DFT results

compound & functional & electron Schottky barrier [eV] \\
\hline
YVO$_4$(100) with a Cu(111) overlayer & r2SCAN+rVV10 with HSE06 band edges & 0.45 \\